First-principles data

When Ni₇Ag intermetallic (Fmm2, no. 42) is calculated with mBEEF, the calculated energy band gap is 0.00 eV.

When Li₁₂As₂BiP (Imm2, no. 44) (uniaxial [010] strain of -3.6%) is calculated with r²SCAN (remark: doubtful), the mh* (harmonic average over directions) is 0.466 mₑ.

When Ca₃Ir₂O₆ (calcium iridium oxide) (R3̄c, no. 167) is calculated with GGA-PBEsol (remark: doubtful), the mh* (harmonic average over directions) is 2.878 mₑ.

When Mg₃La₃Pt₂Pd intermetallic (P6̄2m, no. 189) (ε_biax = -1% in the (0001) plane) is calculated with SCAN, the density of electronic states g(E) within roughly 0.2 eV on either side of the Fermi level is 0.732 states/eV per atom.